W at the Al position in wurtzite aluminum nitride (q = +2, S = 1/2, n_def = 1 × 10²⁰ cm⁻³, no scattering by free electrons or holes) was studied in PBEsol (partly with r2SCAN force constants) + T-matrix and Boltzmann transport (remark: the same calculation in r2SCAN missed its lab check on dopants that give free carriers; the defect's scattering is probably a little low; leaves out scattering by the defect's spin or reorientation; from a small supercell, whose images affect the defect strongly; the force constants are rough; sensitive to a small gap between the defect's levels), where its average inverse phonon lifetime due to defects at 2 THz equals 37 ns⁻¹, its average inverse phonon lifetime due to defects at 3 THz equals 390 ns⁻¹, its average inverse phonon lifetime due to defects at 4 THz equals 200 ns⁻¹, its average inverse phonon lifetime due to defects at 6 THz equals 100 ns⁻¹, its average inverse phonon lifetime due to defects at 8 THz equals 120 ns⁻¹ and its average inverse phonon lifetime due to defects at 12 THz equals 160 ns⁻¹.